Computed values

## ZrIn₃F₇ [P1]
r2SCAN+rVV10 and r2SCAN results
remark: signs depend on the cell's orientation
piezoelectric stress coefficient e11: -0.18 C/m²
piezoelectric stress coefficient e12: -0.37 C/m²
piezoelectric stress coefficient e13: -0.26 C/m²
piezoelectric stress coefficient e14: -0.05 C/m²
piezoelectric stress coefficient e15: 0.01 C/m²
piezoelectric stress coefficient e16: -0.01 C/m²

## TiMnRuSb [F-43m]
r2SCAN results
remark: signs depend on the cell's orientation
piezoelectric stress coefficient e14: -0.21 C/m²

## SrLaZnRuO6 [Pc]
r2SCAN and HSE06 results
remark: signs depend on the cell's orientation
piezoelectric stress coefficient e11: -0.19 C/m²
piezoelectric stress coefficient e12: -0.05 C/m²
piezoelectric stress coefficient e13: -0.07 C/m²
piezoelectric stress coefficient e15: -0.15 C/m²
piezoelectric stress coefficient e24: 0.12 C/m²
piezoelectric stress coefficient e26: -0.14 C/m²

## Zn₃Ba₄F₁₄ [P-62m]
r2SCAN results
remark: signs depend on the cell's orientation
piezoelectric stress coefficient e11: -0.32 C/m²

## NdP₃O₉ [C222₁]
r2SCAN results
remark: signs depend on the cell's orientation
piezoelectric stress coefficient e14: -0.01 C/m²
piezoelectric stress coefficient e25: -0.11 C/m²
piezoelectric stress coefficient e36: 0.07 C/m²

## Li2O2 [P-6m2]
r2SCAN results
remark: signs depend on the cell's orientation
piezoelectric stress coefficient e22: -0.74 C/m²

## Sr3La(CN2)2F5 [Cm]
r2SCAN results
remark: signs depend on the cell's orientation
piezoelectric stress coefficient e11: -0.20 C/m²
piezoelectric stress coefficient e12: -0.43 C/m²
piezoelectric stress coefficient e13: 0.04 C/m²
piezoelectric stress coefficient e15: 0.16 C/m²
piezoelectric stress coefficient e24: 0.02 C/m²
piezoelectric stress coefficient e26: -0.45 C/m²

## ullmannite-type IrSbSe [P2₁3]
r2SCAN results
remark: signs depend on the cell's orientation
piezoelectric stress coefficient e14: -0.09 C/m²

## V₂Lu₂O₇ [P1]
r2SCAN+U and HSE06 results
remark: signs depend on the cell's orientation
piezoelectric stress coefficient e11: -0.15 C/m²
piezoelectric stress coefficient e12: -0.18 C/m²
piezoelectric stress coefficient e13: 0.40 C/m²
piezoelectric stress coefficient e14: -0.14 C/m²
piezoelectric stress coefficient e15: -0.29 C/m²
piezoelectric stress coefficient e16: 0.26 C/m²

## IrAsTe [P2₁3]
r2SCAN results
remark: signs depend on the cell's orientation
piezoelectric stress coefficient e14: 0.14 C/m²

## BiRuO4 [Pc]
r2SCAN and PBEsol+U results
remark: signs depend on the cell's orientation
piezoelectric stress coefficient e11: 2.57 C/m²
piezoelectric stress coefficient e12: -0.08 C/m²
piezoelectric stress coefficient e13: -0.49 C/m²
piezoelectric stress coefficient e15: 1.05 C/m²
piezoelectric stress coefficient e24: -0.55 C/m²
piezoelectric stress coefficient e26: 1.87 C/m²

## HgP2 [R3m]
r2SCAN+rVV10 and r2SCAN results
remark: signs depend on the cell's orientation
piezoelectric stress coefficient e15: -0.15 C/m²
piezoelectric stress coefficient e22: 0.12 C/m²
piezoelectric stress coefficient e31: -0.04 C/m²
piezoelectric stress coefficient e33: -0.07 C/m²

## Al₁₇O₂₁N₃ [P1]
r2SCAN results
remark: signs depend on the cell's orientation
piezoelectric stress coefficient e31: 0.02 C/m²
piezoelectric stress coefficient e32: 0.04 C/m²
piezoelectric stress coefficient e33: 0.02 C/m²
piezoelectric stress coefficient e34: 0.02 C/m²
piezoelectric stress coefficient e35: -0.13 C/m²
piezoelectric stress coefficient e36: 0.01 C/m²

## ZnMgSe₂ [P-4m2]
r2SCAN+rVV10 and r2SCAN results
remark: signs depend on the cell's orientation
piezoelectric stress coefficient e15: -0.17 C/m²
piezoelectric stress coefficient e31: -0.13 C/m²

## GaInSr₂S₅ [Cmc2₁]
r2SCAN results
remark: signs depend on the cell's orientation
piezoelectric stress coefficient e15: 0.08 C/m²
piezoelectric stress coefficient e24: 0.10 C/m²
piezoelectric stress coefficient e31: -0.04 C/m²
piezoelectric stress coefficient e32: 0.55 C/m²
piezoelectric stress coefficient e33: 0.02 C/m²

## FeLiSe₄O₁₀ [Pnc2]
r2SCAN+U and HSE06 results
remark: signs depend on the cell's orientation
piezoelectric stress coefficient e15: 0.01 C/m²
piezoelectric stress coefficient e24: -0.01 C/m²
piezoelectric stress coefficient e31: 0.18 C/m²
piezoelectric stress coefficient e32: 0.14 C/m²
piezoelectric stress coefficient e33: 0.07 C/m²